Q: What does HSE06 on r2SCAN geometries give for a single Y atom inserted into an amorphous SiN:H network with 20 at.% H (charge +3, Fermi level at the gap centre, ⟨lowest-energy site⟩ averaged over the simulation cells) (remark: not checked against measurements; the glass is a bond-switching model)?
A: The solution energy (against a free Y atom) is -4.37 eV.

Task: estimate the r2SCAN+rVV10//rev-vdW-DF2 result for SiBr2N(CH3)2* → N(CH3)2* + SiBr2* on hex. MoSi2(10-11) (Si-term.) (remark: the same calculation in rev-vdW-DF2 missed its lab check; the saddle has no imaginary mode on a rigid slab; the barrier may be too low, as DFT didn't follow the whole path).
Answer: activation barrier from the adsorbed reactant 0.49 eV

Task: estimate the PBE0-D3(BJ)//ωB97X-D3(BJ) result for gas-phase HfF2⁺ production via e⁻ + HfF2(NH2) → HfF2⁺ + NH2 + 2e⁻ (remark: not checked against measurements).
Answer: thermochemical threshold energy at 0 K 12.05 eV

Task: estimate the transition-state theory on optB88-vdW//r2SCAN+rVV10 result for bis(ethylcyclopentadienyl)ruthenium adsorbed on bare TiN(100) (1.16 nm² cell) (remark: not checked against measurements; its electronic state is in doubt).
Answer: Arrhenius activation energy of molecular desorption (250 °C) 1.01 eV, log10 of the rate constant of molecular desorption in s⁻¹ (150 °C) 5.8, log10 of the rate constant of molecular desorption in s⁻¹ (250 °C) 8.2, log10 of the rate constant of molecular desorption in s⁻¹ (350 °C) 9.7 and log10 of the rate constant of molecular desorption in s⁻¹ (450 °C) 10.8